Formula, Space group, System, Method, Lowest Γ-point phonon frequency excluding acoustic modes (imaginary reported as negative) [cm^-1]
AlNbO4, P-4m2, -, PET-OMAD-S (machine-learned potential), -80.95
RuNiAl2, P4/mmm, +4.5% shear strain between [100] and [001], PBEsol, 162.9